Calculations on the V_O + 2H defect close to the Al2O3/GaN(0001) interface (a-Al2O3/GaN(0001) Ga-face, interface 1, 1.1 Å into the a-Al2O3) with DFT-HSE06 (remark: one site in one model; the passivant doesn't stay bonded at the defect; includes a wider rearrangement of the stack; this method missed its lab check) yield an E(+4/+2) − EV, with EV of GaN of 0.88 eV.
With DFT-HSE06, we obtain for a substitutional Se on the site of a threefold N with three Ga neighbours, near an interface of SiO2 on polar GaN (1.0 Å deep in GaN, interface 2, N-face (000-1) GaN/SiO2) (remark: one site in one model; includes a wider rearrangement of the stack; its depth differs with its charge; this method missed its lab check) an E(+2/0) − EV, with EV of GaN of 0.43 eV.